First-principles data

bare TiC(100) vs. a-SiO2, σ(OH) = 4.1 nm⁻², initial uptake of HfCl4 after the inhibitor butanethiol (100 Pa; a full layer wherever it stays), precursor gas at 10 Pa; transition-state theory on rev-vdW-DF2//r²SCAN+rVV10 (no better than guessing on published processes) (remark: this method missed its lab check on sticking probabilities; first steps on ideal surfaces, not a film's selectivity; one patch of a glass that a learned potential made; the slab has a lower form; this approach missed its lab check on selectivity); log₁₀ of the uptake-rate ratio of TiC(100) to SiO2 at 150 °C 0.1; log₁₀ of the uptake-rate ratio of TiC(100) to SiO2 at 250 °C 0.4; log₁₀ of the uptake-rate ratio of TiC(100) to SiO2 at 350 °C 1